Computed values

| crystal | symmetry | theory | computed electronic band gap [eV] | measured |
|---|---|---|---|---|
| AlV3 | P4/mmm | HSE03 | 0.0 | AlV3 (phase not stated): band gap = 0 eV (a metal, no gap) |